Simulation summary

Calculations on Si: the Si(001) surface with 2 B, 1 P and 2 H added, and 2 Si removed, structure 25dca5 with r2SCAN yield a total energy change from the initial state of -0.39 eV. Calculations on HfO2: monoclinic HfO2 with 1 C and 2 N added, and 2 O removed, structure d1d0f7 with PBEsol yield a total energy change from the initial state of 0.12 eV.